interstitial H near the Si₃N₄/Al₀.₂₅Ga₀.₇₅N interfaces on both polar faces, 5.8 Å inside Al₀.₂₅Ga₀.₇₅N from interface 2, where its N face (000-1) meets Si₃N₄, charge +1 geometry bonded to 1 N, charge -1 geometry bonded to 3 Al; DFT-HSE06 (remark: one site in one model; shallow levels aren't counted; its depth differs with its charge); stable defect charge at EF − EV = 0, with EV that of Al₀.₂₅Ga₀.₇₅N: 1 e; stable charge state at the CBM of Al₀.₂₅Ga₀.₇₅N: -1 e